{"formula": "Li4ZnO3", "sg": "I-4m2", "xc": "r2SCAN+D4", "volume [Å³ per atom]": 9}
{"formula": "Ga4SbAsP2", "sg": "I-4", "xc": "HSE06", "net magnetic moment [μB per atom]": 0.0}